At the optB86b-vdW on r2SCAN geometries level, antimony diffusion by exchange with a vacancy in AlRh (Pm-3m) (Al-site substitutional–vacancy pair, vacancy also on the Al site) (remark: the same calculation in r2SCAN missed its lab check; an upper bound) shows an activation energy of diffusion at a fixed vacancy concentration of 1.44 eV.
At the r²SCAN level, Ni migration by the vacancy mechanism in IrAl (Pm-3m) (on Al's site, paired with a vacancy of Al) (remark: this method missed its lab check; the ideal crystal is unstable in this method; may not be converged with the cell's size) shows an activation energy of diffusion at a fixed vacancy concentration of 2.90 eV.
At the optB86b-vdW on r2SCAN geometries level, hafnium diffusion by exchange with a vacancy in NiSi (Pnma) (Ni sublattice, paired with V_Ni, lattice parameters b < a < c) (remark: the same calculation in r2SCAN missed its lab check; an upper bound) shows an activation energy of diffusion at a fixed vacancy concentration of 1.40 eV.
At the optB86b-vdW on r2SCAN geometries level, indium diffusion by exchange with a vacancy in AlRu (Pm-3m) (Ru-site substitutional–vacancy pair, vacancy also on the Ru site) (remark: the same calculation in r2SCAN missed its lab check; an upper bound) shows an activation energy of diffusion at a fixed vacancy concentration of 2.14 eV.
At the optB86b-vdW on r2SCAN geometries level, lanthanum diffusion by exchange with a vacancy in AlMo3 (Pm-3n) (Mo-site substitutional–vacancy pair, vacancy also on the Mo site) (remark: the same calculation in r2SCAN missed its lab check) shows an activation energy of diffusion at a fixed vacancy concentration of 2.22 eV.
According to r²SCAN, lanthanum diffusion by exchange with a vacancy in HfC (Fm-3m) (Hf-site substitutional–vacancy pair, vacancy also on the Hf site) (remark: this method missed its lab check; an upper bound; a lower path may be missing) has an activation energy of diffusion at a fixed vacancy concentration of 2.51 eV.
At the PBEsol on r2SCAN geometries level, tungsten diffusion by exchange with a vacancy in Al3Ru2 (I4/mmm) (Ru-site substitutional–vacancy pair, vacancy also on the Ru site) (remark: the same calculation in r2SCAN missed its lab check; an upper bound) shows an activation energy of diffusion at a fixed vacancy concentration of 3.07 eV.
According to PBEsol on r2SCAN geometries, Fe migration by the vacancy mechanism in OsAl (Pm-3m) (on Os's site, paired with a vacancy of Os) (remark: the same calculation in r2SCAN missed its lab check; an upper bound) has an activation energy of diffusion at a fixed vacancy concentration of 2.78 eV.
According to PBEsol on r2SCAN geometries, hafnium diffusion by exchange with a vacancy in MoSi2 (I4/mmm) (Mo-site substitutional–vacancy pair, vacancy also on the Mo site) (remark: the same calculation in r2SCAN missed its lab check; may not be converged with the cell's size; an upper bound) has an activation energy of diffusion at a fixed vacancy concentration of 5.93 eV.
At the RPBE on r2SCAN geometries level, iron diffusion by exchange with a vacancy in AlSc (Pm-3m) (Al-site substitutional–vacancy pair, vacancy also on the Al site) (remark: the same calculation in r2SCAN missed its lab check; the whole cell distorts, so it may depend on the cell's size; an upper bound) shows an activation energy of diffusion at a fixed vacancy concentration of 2.45 eV.
According to r²SCAN, indium diffusion by exchange with a vacancy in TaN (P-62m) (Ta-site substitutional–vacancy pair, vacancy also on the Ta site) (remark: this method missed its lab check; may not be converged with the cell's size) has an activation energy of diffusion at a fixed vacancy concentration of 4.57 eV.
According to optB86b-vdW on r2SCAN geometries, palladium diffusion by exchange with a vacancy in WSi2 (I4/mmm) (W-site substitutional–vacancy pair, vacancy also on the W site) (remark: the same calculation in r2SCAN missed its lab check; may not be converged with the cell's size; an upper bound) has an activation energy of diffusion at a fixed vacancy concentration of 6.08 eV.